First-principles data

[r²SCAN] Co₉S₈ [Fm-3m], nickel on the cobalt site (NiCo) (6-fold site), 1/18 substitution: density of states within about 0.4 eV of the Fermi level = 0.451 states/eV per atom
[GGA-PBE] TiAl₄ [Immm], neutral aluminum antisite on the titanium site (AlTi), 35-atom simulation cell, Al-rich chemical potentials: formation energy = -0.2 eV